compound; symmetry; functional; remark; enthalpy of mixing ΔH_mix from the Imm2 end members Cu2GeSeTe2 and Cu2GeSTe2 [meV per atom]
Cu4Ge2SeSTe4; Cm; OFR2; doubtful: it includes the strain energy of another functional's geometry; 1.171